Computed values

We ran r²SCAN on CuHfVO5 (space group P-1) and found that its maximum local moment m_max is 0.81 μB, its magnetization is 0.00 T and its Fermi-level spin polarization magnitude is 100 %.

When HfMn (space group Pm-3m) is calculated with r²SCAN, the maximum local moment m_max is 3.29 μB, the magnetization is 0.78 T, the Fermi-level spin polarization magnitude is 59 % and the FM stabilisation energy against the most favourable competing order is 4.3 meV per magnetic atom.

When vanadium ditelluride (space group P-3m1) is calculated with r²SCAN+rVV10, the maximum local moment m_max is 1.57 μB, the magnetization is 0.00 T, the Fermi-level spin polarization magnitude is 0.00 % and the FM stabilisation energy against the most favourable competing order is -6 meV per magnetic atom.

When Cu4VO4 (space group I-4m2) is calculated with r²SCAN+U, the maximum local moment m_max is 0.79 μB, the magnetization is 0.00 T and the FM stabilisation energy against the most favourable competing order is -6 meV per magnetic atom.

We ran r²SCAN on Sc6Ga2N (space group Fm-3m) (remark: the magnetic order is undecided) and found that its maximum local moment m_max is 0.08 μB, its magnetization is 0.08 T, its Fermi-level spin polarization magnitude is 3 % and its FM stabilisation energy against the most favourable competing order is 0.7 meV per magnetic atom.

We ran r²SCAN+rVV10 on MgNiFeSnSe₄ (space group P2₁/m) and found that its maximum local moment m_max is 3.25 μB and its FM stabilisation energy against the most favourable competing order is -211.9 meV per magnetic atom.

We ran r²SCAN on MnInSi (space group P4/nmm) and found that its maximum local moment m_max is 2.86 μB, its magnetization is 0.00 T, its Fermi-level spin polarization magnitude is 0.00 % and its FM stabilisation energy against the most favourable competing order is -180 meV per magnetic atom.

We ran r²SCAN on K₄FeTe₃ (space group P-6m2) and found that its maximum local moment m_max is 3.31 μB, its magnetization is 0.00 T and its FM stabilisation energy against the most favourable competing order is -13 meV per magnetic atom.

When Zn₂MnSnO₆ (space group R3) is calculated with r²SCAN+U+rVV10, the maximum local moment m_max is 2.65 μB, the magnetization is 0.33 T and the FM stabilisation energy against the most favourable competing order is 1 meV per magnetic atom.

We ran r²SCAN on A15 V₃Pt (space group Pm-3n) and found that its maximum local moment m_max is 0.71 μB, its magnetization is 0.00 T, its Fermi-level spin polarization magnitude is 0.00 % and its FM stabilisation energy against the most favourable competing order is -19 meV per magnetic atom.

When YFeSc₂O₆ (space group Pc) is calculated with r²SCAN+U, the maximum local moment m_max is 3.91 μB, the magnetization is 0.00 T and the FM stabilisation energy against the most favourable competing order is -180 meV per magnetic atom.

When Ti2Mo (space group I4/mmm) is calculated with r²SCAN (remark: the magnetic order is undecided), the maximum local moment m_max is 0.36 μB, the magnetization is 0.21 T, the Fermi-level spin polarization magnitude is 8 % and the FM stabilisation energy against the most favourable competing order is 3 meV per magnetic atom.

We ran r²SCAN+rVV10 on PdCrSe3 (space group P21/m) and found that its maximum local moment m_max is 2.79 μB, its magnetization is 0.00 T, its Fermi-level spin polarization magnitude is 0.00 % and its FM stabilisation energy against the most favourable competing order is -22 meV per magnetic atom.

When ZnVO₃ (space group C2/c) is calculated with r²SCAN+U (remark: the magnetic order is undecided), the maximum local moment m_max is 0.82 μB, the magnetization is 0.22 T and the FM stabilisation energy against the most favourable competing order is 1 meV per magnetic atom.

When Y₂Ni₂O₅ (space group P-1) is calculated with r²SCAN+U, the maximum local moment m_max is 1.67 μB, the magnetization is 0.00 T and the FM stabilisation energy against the most favourable competing order is -92 meV per magnetic atom.

We ran r²SCAN+rVV10 on CoGeNS₂ (space group P4/mmm) and found that its maximum local moment m_max is 1.41 μB, its magnetization is 0.00 T, its Fermi-level spin polarization magnitude is 0.00 % and its FM stabilisation energy against the most favourable competing order is -13 meV per magnetic atom.